Calculations on SiHF3* dissociation into SiF3* and H* on the Si-terminated C49-TiSi2(021) surface (a < c < b) with optB88-vdW//rev-vdW-DF2 (remark: the same calculation in rev-vdW-DF2 missed its lab check; the saddle is mainly another motion than the bond's breaking) yield an activation barrier from the adsorbed reactant of 0.26 eV and an energy of the transition state relative to the gas-phase reactant of -0.01 eV.

Calculations on an O atom (neighbours Zn at 1.93 Å (which has 4 O), In at 2.08 Å (5 O), In at 2.30 Å (6 O); 2.66 Å from the defect) at an O vacancy (charge +1; the missing O was bonded to 3 In; nearest metals In at 2.0 Å, In at 2.0 Å, In at 2.3 Å, Zn at 3.4 Å and Zn at 3.5 Å) in amorphous indium zinc oxide with an atomic In:Zn ratio of 5:1 with HSE06 on r2SCAN geometries (remark: a learned potential made the glass; it may ionize in a larger cell; this form is never the stable one in HSE06) yield a net s spin on the atom (in its PAW sphere) of 0.006 electrons and a net p spin on the atom (in its PAW sphere) of 0.052 electrons.